Computed values

Pt6Ni5 [P2/m] / HSE06 hybrid DFT / computed energy gap: 0.0 eV
Pt2Y2S7 [Fd-3m] / r2SCAN meta-GGA / computed energy gap: 0.6 eV
C4H5NO2S2 [P212121] / r2SCAN+rVV10 / computed energy gap: 3.1 eV
AlNaCs2Br6 [P-3m1] / r2SCAN+rVV10 / computed energy gap: 3.8 eV
GaAuTe [P21/c] / r2SCAN+rVV10 / computed energy gap: 0.3 eV
MgZn2As2O8 [P21/c] / HSE06 hybrid DFT / computed energy gap: 4.9 eV
AuCuCsBr6 [P1] / HSE06 hybrid DFT / computed energy gap: 1.9 eV
Rb4CoSi2O7 [P-1] / HSE06 hybrid DFT / computed energy gap: 3.7 eV
Ba2C2At [C2/c] / HSE06 hybrid DFT / computed energy gap: 0.0 eV
UCeNa2S4 [P2/m] / HSE06 hybrid DFT / computed energy gap: 0.7 eV
C16H14S4 [P21/c] / HSE06 hybrid DFT / computed energy gap: 2.9 eV
ThOs4P12 [Im-3] / HSE06 hybrid DFT / computed energy gap: 0.7 eV
NiAl2O4 (nickel aluminate) [Cm] / r2SCAN+U / computed energy gap: 3.1 eV [expt.: NiAl2O4 (spinel, Fd-3m): optical gap = 3.34 eV (ceramic, 298 K, direct-transition plot, UV-Vis absorption)]
RhLa3O6 [R-3] / HSE06 hybrid DFT / computed energy gap: 3.3 eV
YWB4 [Pbam] / HSE06 hybrid DFT / computed energy gap: 0.4 eV
Zn3Sb2 [C2/m] / r2SCAN+rVV10 / computed energy gap: 0.0 eV
C18H15NO6 [P-1] / r2SCAN+rVV10 / computed energy gap: 2.5 eV
C7H15NO5 [P21] / HSE06 hybrid DFT / computed energy gap: 6.7 eV
C32H22F2N6NiS4 [P-1] / HSE06 hybrid DFT / computed energy gap: 2.7 eV
V2Ir5Pt [Amm2] / r2SCAN meta-GGA / computed energy gap: 0.0 eV
MoCr2MnO8 [Cmmm] / HSE06 hybrid DFT / computed energy gap: 0.0 eV
HgFrF4 [C2/c] / HSE06 hybrid DFT / computed energy gap: 2.1 eV
TmRbGeTe3 [P21/m] / HSE06 hybrid DFT (remark: 4f levels left out) / computed energy gap: 1.2 eV
ordered LiHg0.5Zn0.5F3 [R3] / HSE06 hybrid DFT / computed energy gap: 4.6 eV
GaBe4Co [F-43m] / r2SCAN meta-GGA / computed energy gap: 0.1 eV
CaTa2O6 [P42/mnm] / HSE06 hybrid DFT / computed energy gap: 4.2 eV [expt.: CaTa2O6 (phase not stated): band gap = 4.0 eV]
CsAg2I3 [Pnma] / HSE06 hybrid DFT / computed energy gap: 3.4 eV
Y3Sb2As [I4/mmm] / r2SCAN+rVV10 / computed energy gap: 0.0 eV
YRbSi2O6 [C2/c] / HSE06 hybrid DFT / computed energy gap: 6.8 eV
Y2Sc3PuS6 [C2/m] / HSE06 hybrid DFT / computed energy gap: 0.0 eV
Y7PS5 [C2/m] / HSE06 hybrid DFT / computed energy gap: 0.0 eV
SnTiY2O7 [Imma] / HSE06 hybrid DFT / computed energy gap: 4.6 eV